Within ωB97M-V//ωB97X-D3(BJ), gaseous Hf(NMe2)3(OAc) (name: (acetato)tris(dimethylamido)hafnium) is found to have a N 2p AO contribution to the ionized MO (vertical ionization) of 72 %, a H 1s AO contribution to the ionized MO (vertical ionization) of 18 %, a Hf 5d AO contribution to the ionized MO (vertical ionization) of 5 % and an RMS radius of the orbital vacated by vertical ionization of 2.1 angstrom.